DFT results

## tetragonal ZnCs2Cl4 (space group I4/mmm, No. 139)
DFT (r2SCAN) results
volume per atom: 31.1 Å^3/atom

## rhombohedral AuK2H (space group R-3m, No. 166)
PET-MAD-S 1.6 (machine-learned potential) results
frequency of the lowest Γ-point optical mode (negative values denote imaginary frequencies): 82.72 cm^-1

## tetragonal Au4Pt4Rh (space group I4/mmm, No. 139)
PET-OMat-S (machine-learned potential) results
elastic stiffness constant C44: 57.13 GPa
maximum zone-centre vibrational frequency of the computational cell: 165.9 cm^-1
mixing energy relative to Pt5Au4 and Rh5Au4 in the I4/mmm structure: -3.551 meV per atom
Poisson's ratio (Voigt–Reuss–Hill average): 0.397
polycrystalline longitudinal elastic wave velocity vl: 3.606 km/s
speed of sound (shear waves, polycrystal): 1.492 km/s

## GaBP2 (space group P-4m2), +1.6% uniaxial strain along [100], other dimensions held
DFT (r2SCAN) results
average nearest-neighbor distance: 2.122 angstrom
shortest P–X distance (X in the first shell): 2.056 angstrom
longest P bond length in the first coordination shell: 2.306 angstrom

## monoclinic CdZnOS (space group Cc, No. 9)
vdW-DF2 results
enthalpy of formation: -1.17 eV per atom

## cubic CuAgCoTi (space group F-43m, No. 216)
EAM (force field) results
volume per atom: 14.8 Å^3/atom

## hexagonal AlMo4C2As (space group P-6m2, No. 187)
DFT-PBEsol results
volume per atom: 13.1 Å^3/atom

## tetragonal Al4Cu3Ru (space group P4/mmm, No. 123)
DFT (r2SCAN) results
enthalpy of formation: -0.39 eV per atom

## trigonal ordered In0.75Al0.25As (space group P3m1, No. 156)
PET-OMAD-S (machine-learned potential) results
volume per atom: 26.9 Å^3/atom

## LiGaSSe (space group I212121), -3% biaxial strain in the (010) plane, other dimensions held
DFT-PBEsol results
strain energy per atom: 12.05 meV per atom
mean biaxial stress (tension positive): -3.223 GPa

## tetragonal AlTiRu (space group I4mm, No. 107)
DFT-PBEsol results
elastic stiffness constant C12: 119.0 GPa
elastic stiffness constant C13: 144.7 GPa
elastic stiffness constant C33: 209.9 GPa
elastic stiffness constant C44: 95.41 GPa
highest spin moment of any atom: 0.375 Bohr magnetons
Poisson's ratio (Voigt–Reuss–Hill average): 0.304

## Na2TiO3 (space group Imm2)
hybrid DFT (HSE06) results
calculated smallest direct gap: 5.233 eV